DFT results

Q: What does r2SCAN meta-GGA give for a pair made of a Hf atom occupying a Ga lattice site and a Mg atom occupying a Ga lattice site in monoclinic Ga2O3 (charge 0, on the Ga site with 6 O at 1.94 to 2.07 Å, atom: O with 2 Ga at 1.86 to 2.02 Å, 1 Hf at 2.10 Å and 1 Mg at 2.19 Å, 2.1 Å from the defect)?
A: The ground-state Bader charge of O is -1.36 e and the change in O Bader charge relative to the perfect crystal is -0.05 e.

Q: What does r²SCAN+rVV10 on r²SCAN geometries give for cleavage along the (211) plane of Nb (space group Im-3m, cubic) (with a stepped cut in a cell of 2.86 × 9.34 Å) (remark: not checked against measurements; r2SCAN probably overstates the clean faces' magnetism)?
A: The work of cleavage into two relaxed surfaces with the energetically most favourable structure found at the r2SCAN level is 5.44 J/m^2.

Q: What does r2SCAN meta-GGA give for R3m InGaZnO4 with Ta substituted for 4% of the Ga atoms (4.9×10²⁰ cm⁻³) (crystal with Ga and Zn in separate layers, periodic array of neutral dopants, at the undoped r2SCAN lattice, no spin-orbit coupling) (remark: not checked against measurements)?
A: The carrier group velocity at the Fermi surface divided by that of the pristine host band, corrected for the array's zone folding is 0.99, the Bloch spectral weight of the unfolded band at the Fermi level E_F is 98 %, the Ta-projected weight of the band at E_F is 0.4 % and the host band weight on the substitution site before doping (at the Fermi surface) is 0.6 %.

Task: estimate the rev-vdW-DF2 result for the band of the scissor of NH2 bonded to Hf and Si (2 modes per cell) at the reacting site after the step N-H* + N-Hf(NH2)3* → (N)2Hf(NH2)2* + NH3 (earlier: HfCl4 binds at N-H and loses Cl as HCl, then NH3 replaces the grafted group's Cl with NH2, releasing HCl (three times)) on β-Si3N4(0001) functionalized with NH2 at 6.0/nm² and NH at 6.0/nm² (1.5 nm² cell) (remark: not checked against measurements; the product may have lower forms).
Answer: I_IR per cell (E ⊥ surface) 6.4 km/mol

Q: What does HISS give for interstitial C near the interface of Al2O3 on 4H-SiC(0001) (1.0 Å into the amorphous Al2O3 from interface 1, the Si face, (0001), of 4H-SiC against Al2O3, bonded to 1 O + 1 Si at charge +2, bonded to 1 Al + 1 H + 1 O + 1 Si at charge -2) (remark: one site in one model; includes a wider rearrangement of the stack; the same calculation in HSE06 missed its lab check)?
A: The effective correlation energy U_eff at charge state +1 is 0.33 eV.

Task: estimate the RPBE//rev-vdW-DF2 result for the decomposition CH3OH* → CH3* + OH* at 1.9 (EtCp) nm⁻² precoverage on Rh(111) (1.57 nm² cell) (remark: not checked against measurements).
Answer: reaction energy relative to isolated adsorbed species, without coadsorbate interactions 0.30 eV

Q: What does optB88-vdW//rev-vdW-DF2 give for the reaction Al(N(CH3)2)2(Me-amd)* → Al(N(CH3)2)2* + Me-amd* on Al-terminated NiAl(100) (Me-amd: N,N'-dimethylacetamidinate) (remark: this method puts whole depositions too far uphill)?
A: The reaction energy relative to isolated adsorbed species, without coadsorbate interactions is -0.25 eV.

Task: estimate the LAK on r²SCAN geometries result for a Ga atom (bonded to 4 O; 3.87 Å from the defect) at an O vacancy (charge +2; the missing O was bonded to 4 In; nearest metals In at 2.3 Å, In at 2.3 Å, In at 2.5 Å, In at 2.7 Å and Ga at 3.8 Å) in amorphous InGaO_x (In/Ga = 2/1) (remark: such values missed their lab check; a learned potential made the glass).
Answer: nuclear quadrupole coupling constant C_Q of ⁷¹Ga -19.6 MHz

Task: estimate the r²SCAN on HSE06 geometries result for a Ni atom occupying a Si lattice site in zinc-blende Si0.5Ge0.5 (an ordered alloy, charge +1, spin 1/2, about C3v symmetry, nucleus: Si with 4 Ge at 2.40 Å, 7.86 Å from the atom with the most spin, mean of 3 alike) (remark: sensitive to the k-mesh).
Answer: N↑ − N↓ in the atom's Voronoi cell 0.008 electrons

Q: What does RPBE on r²SCAN geometries give for vacancy-mediated Os diffusion in HfN (space group Fm-3m, cubic) (on Hf's site, paired with a vacancy of Hf) (remark: not checked against measurements)?
A: The vacancy–solute binding energy, positive for attraction is -0.10 eV.

Task: estimate the PBEsol ΔSCF on r²SCAN+rVV10 geometries result for an Al atom (in C6H18AlN3; bonded to 3 N, and to Cl of the surface) of reacted Al(NMe2)3 (turned into C6H18AlClN3 (with Cl from the slab, on Si)) on Si(100)-(2×1), with one Cl on each dimer atom (coverage 0.85 per nm²) (remark: not checked against measurements; other products may be lower).
Answer: core-level Al 2p3/2 binding-energy shift (relative to Al bonded to 3 N in gaseous Al(NMe2)3) -0.51 eV

Q: What does RPBE//r²SCAN+rVV10 give for the reaction Hf(NMe2)4 → Hf(NMe2)3* + NMe2* (dissociative adsorption) on clean molybdenum (110) surface (1.12 nm² cell) (remark: r2SCAN+rVV10 missed its lab check on barriers; a higher saddle may lie on the way; the saddle covers only a later part of the step; the saddle covers only part of the step)?
A: The reverse barrier is 0.64 eV.

Task: estimate the TASK result for H interstitial near the 4H-SiC(11-20)/nitrided SiO2 interface (4.9 Å into the amorphous SiO2 from interface 2, bonded to 1 O at charge +1, bonded to 1 Si at charge -1) (remark: one site in one model; its depth differs with its charge; the same calculation in HSE06 missed its lab check).
Answer: ε(+1/-1) − E_VBM, 4H-SiC 1.77 eV

Task: estimate the ωB97X-D3(BJ) result for the transition state of the gas-phase ligand exchange Ni(acac)2 + SiCl4 → Ni(acac)Cl + SiCl3OC(CH3)(CHC(CH3)(O)) (triplet path, step 1 of 2; acac: acetylacetonate).
Answer: d(Ni–O) for the bond broken by the reaction 1.96 angstrom, Ni-O MBO (bond broken on reaction) 0.81, d(Si–Cl) for the bond broken by the reaction 2.08 angstrom, Si-Cl MBO (bond broken on reaction) 1.05, distance between the Ni and Cl atoms that become bonded in the reaction 2.47 angstrom and Mayer bond order of the new Ni–Cl bond made by the reaction 0.32

Task: estimate the DFT (PBEsol) result for the band of the scissor of NH2 bonded to two Hf (3 modes per cell) at the reacting site before the step N-H* + HfCl4 → N-HfCl3* + HCl on aminated monoclinic HfO2(001) bearing 3.8 μ-NH2 and 3.8 μ-OH per nm² (1.1 nm² cell) (remark: such values missed their lab check in r2SCAN+rVV10).
Answer: intensity-weighted mean harmonic frequency 1488 cm-1

Task: estimate the r2SCAN meta-GGA result for As-for-Ga substitution near the interface of pseudomorphic In0.5Ga0.5As on InP(001) (2.3 Å into the In0.5Ga0.5As from interface 1, at a site bonded to 4 As) (remark: one site in one model; the same calculation in HSE06 missed its lab check).
Answer: effective correlation energy U_eff at charge state +1 0.31 eV and effective correlation energy U_eff at charge state 0 0.90 eV

Q: What does r²SCAN+rVV10 give for calcium-doped Hf0.25Zr0.75O2 in the polar Pca2_1 phase, Ca on 6.25% of cation sites with compensating V_O on 3.12% of O sites (stress-free, one quasi-random Zr23Hf7Ca2O62 cell)?
A: The mean static dielectric constant at fixed strain is 24.0, the ε_a at fixed strain (static, long axis) is 20.7, the strain-clamped static dielectric constant ε_bb is 24.4 and the ε_cc(0) at fixed strain, c being the polar axis is 26.9.

Task: estimate the RPBE on rescaled r²SCAN geometries result for a free-standing 3.1 nm thick (111) film of TiSi2 (space group Fddd) (with a the shortest axis and c the longest, 50 atomic layers, both faces Si-terminated and cut 0.28 Å above the next Si layer, 300 K, current along [10-1]) (remark: not checked against measurements; partly reconstructed from the ideal cut).
Answer: ballistic conductance per unit width 17.6 G₀/nm, ballistic conductance per unit area 0.435 ×10¹⁵ S/m², ballistic conductance per unit area normalised by its bulk value 0.756 and conductivity normalised by its bulk value at the same constant τ 0.500

Task: estimate the B3LYP-D4/C-PCM result for the wet-etch step in which aqueous HF2⁻ breaks the Sn-O bond of the SnO cluster model Sn(OH)-OSnOH (3 further explicit waters, etchant at 1 mol/L, a path on which the metal first binds the new group) (remark: this method missed its lab check; rough, as its top isn't a saddle; the metal has fewer neighbors than in many solids, so may react far more easily than its film; the metal may hold too few waters; ωB97M-V's barriers on metals are below measured ones; forms with a further bridge, which can be much lower, were left out).
Answer: free energy difference at 25 °C between the two points that fix the ωB97M-V barrier (upper minus lower) 26.6 kJ mol⁻¹

Q: What does RPBE//rev-vdW-DF2 give for the reaction RhCl(CO)2* → Rh(CO)2* + Cl* on Si-terminated MnP-type RhSi(011) (axes b < a < c) precovered with 7.6 CH3 per nm² (1.58 nm² cell) (remark: the barrier may be too high, as the path starts above the reactants' lowest state; the layer rearranges into a higher form than its reference, and a lower one may exist; the search may have missed a lower arrangement of the layer)?
A: The transition-state energy referenced to the vapor-phase reactant is 1.19 eV and the change in transition-state energy from the clean surface, with both energies relative to the gas is 3.13 eV.

Q: What does r2SCAN meta-GGA give for an O atom (of a hydroxyl; neighbours Ga at 1.97 Å (which has 5 O), Ga at 2.09 Å (5 O), Ga at 2.25 Å (5 O); H at 0.964 Å; 0.96 Å from the defect) at interstitial H (charge -1; as a hydroxyl; nearest metals Ga at 2.6 Å, Ga at 2.6 Å, Ga at 2.8 Å, Ga at 2.8 Å and In at 3.0 Å) in amorphous InGaO_x (In/Ga = 1/5) (remark: not checked against measurements; a learned potential made the glass; the structure isn't a minimum in HSE06; metals trap two of the electrons, and in HSE06 such forms are almost never as stable as charge +1; includes a lasting rearrangement of the glass; without the cell's charged background, about 0.2 eV higher per unit of positive charge; with the core hole its sign may differ)?
A: The ΔE_B(O 1s, initial state) with respect to the pristine-film O average is 0.94 eV and the defect-induced initial-state shift in the O 1s binding energy of the same atom is 1.60 eV.

Task: estimate the ωB97M-V/SMD//B3LYP-D4 result for the wet-etch reaction in which HF in water breaks the Si-Si bond of silicon modeled as a SiH(SiH3)2-SiH3 cluster (4 further explicit waters, etchant at 1 mol/L, associative path) (remark: this method missed its lab check).
Answer: electronic energy change on forming the reactant complex from the isolated reactants -21.9 kJ mol⁻¹, electronic energy of the first transition state (Si–F bond formation with 2 hydrogen transfers) with respect to the isolated reactants 29.4 kJ mol⁻¹, electronic energy of the intermediate adduct with respect to the isolated reactants 24.1 kJ mol⁻¹, second-TS electronic energy referenced to the separated reactants, Si-Si breaks and H transfer 72.6 kJ mol⁻¹ and electronic energy ΔE of the product complex referenced to the free reactants -89.5 kJ mol⁻¹

Q: What does LAK on r²SCAN geometries give for a Zn atom (bonded to 4 O; 2.83 Å from the defect) at an O vacancy (charge 0; the missing O was bonded to 1 In and 3 Zn; nearest metals Zn at 1.6 Å, In at 1.6 Å, Zn at 2.2 Å, Zn at 2.8 Å and In at 3.3 Å) in amorphous InZnO_x (In/Zn = 1/2) (remark: such values missed their lab check; a learned potential made the glass; it may ionize in a larger cell)?
A: The ⁶⁷Zn quadrupole coupling constant (C_Q) is 26.3 MHz.

Task: estimate the harmonic transition-state theory on optB88-vdW//rev-vdW-DF2 result for the reaction AlH3(N(CH3)3)* → AlH3* + N(CH3)3* on Al/Sc-terminated Al3Sc(111) precovered with 6.9 Cl per nm² (1.16 nm² cell) (remark: the same calculation in rev-vdW-DF2 missed its lab check on clean surfaces' barriers; an adsorbed state may be short-lived; it may split as it lands; only an estimate, as no saddle converged; may be too fast, as any rise to the separated fragments isn't counted).
Answer: log10 k_f(200 °C) in s⁻¹ 6.2, log10 k_f(300 °C) in s⁻¹ 7.5 and log10 k_f(400 °C) in s⁻¹ 8.5